First-principles data

1. INT2 of the aqueous Br2 oxidation of the Ga-Sb bond in the Ga(OH)2(H2O)-SbH2 cluster model of GaSb, 3 further explicit waters, etchant at 1 mol/L, multistep oxidation; at this point: with the bond whole and no new group other than water on the metal after the oxidant has split: B3LYP-D4/C-PCM Ga-Sb distance (bond to the leaving group) 2.741 Å